Computed values

Compound, Symmetry, Method, Theoretical energy gap [eV]
Sr2Cd(PO4)2, "R3, #146", HSE06, 4.83